DFT results

aqueous cleavage of the Hf-O bond of Hf(OH)3-OTi(OH)3 (a cluster model of doped or mixed HfO2) by F⁻, 3 additional explicit H₂O, etchant at 1 mol L⁻¹, path starting with binding of the new group at the metal center
functional: PBE0-D3(BJ)/SMD//B3LYP-D4
remark: this method missed its lab check; the metal has fewer neighbors than in many solids, so may react far more easily than its film; the metal may hold too few waters; ωB97M-V's barriers on metals are below measured ones; forms with a further bridge, which can be much lower, were left out
Gibbs free energy barrier at 25 °C (largest rise from the reactants or any preceding minimum): 55.1 kJ mol⁻¹
base-10 logarithm of the per-bond Eyring rate in s⁻¹ at 25 °C and an etchant concentration of 1 mol L⁻¹: 3.1

monoclinic hafnium(IV) oxide, Cuᵢ, charge +2, spin 1/2, about Ci symmetry, nucleus: Hf with 7 O at 2.04 to 2.20 Å, 2.96 Å from the atom with the most spin, mean of 2 alike
functional: PBEsol on HSE06 geometries
Voronoi spin population of the atom: -0.002 electrons